{"formula": "cleavage of the Sn-N bond by aqueous F⁻ in the Sn(OH)3-NHSn(OH)3 cluster model of an oxidized Sn nitride surface", "case": "3 extra explicit H2O, [etchant] = 1 M, incoming ligand coordinates to the metal first", "xc": "ωB97M-V/SMD//B3LYP-D4", "remark": "this method missed its lab check; the metal has fewer neighbors than in many solids, so may react far more easily than its film; the metal may hold too few waters; ωB97M-V's barriers on metals are below measured ones; forms with a further bridge, which can be much lower, were left out", "gas-phase ΔE_el part of the activation Gibbs energy at 25 °C [kJ mol⁻¹]": 61.8, "continuum solvation term of the activation Gibbs energy ΔG‡ at 25 °C [kJ mol⁻¹]": 8.9, "ZPE correction to the activation free energy at 25 °C [kJ mol⁻¹]": 0.9, "thermal enthalpy component of the free energy barrier at 25 °C [kJ mol⁻¹]": -1.1, "entropic component of the activation free energy (−TΔS, 25 °C) [kJ mol⁻¹]": 1.3}